Calculated properties

Calculations on SrTeS2 [P-421m] (start: r²SCAN) with GW (G₀W₀@r2SCAN) yield a calculated VBM–CBM gap of 2.26 eV.
With HSE06, we obtain for defect stannite HgIn2Te4 a calculated VBM–CBM gap of 1.20 eV. When it is measured, the band gap is 0.9 eV (defect stannite, single crystal, 300 K, direct, E perpendicular to c, electroreflectance).
With PBE, we obtain for Li2BC [R3m] a calculated VBM–CBM gap of 0.00 eV.
With HSE06, we obtain for cubic Zn4TeCl6 [F-43m] a calculated VBM–CBM gap of 4.58 eV.
With GW (G₀W₀@r2SCAN), we obtain for monoclinic NaCa3SbTe5 [Cm] (start: r²SCAN) a calculated VBM–CBM gap of 2.12 eV.
Calculations on KInTe2 [I4/mcm] with HSE06 yield a calculated VBM–CBM gap of 1.72 eV.
With HSE06, we obtain for monoclinic Rb4ThO4 [C2/m] a calculated VBM–CBM gap of 2.32 eV.
Calculations on rhombohedral Sr2BiSbO6 [R-3] with HSE06 yield a calculated VBM–CBM gap of 3.38 eV.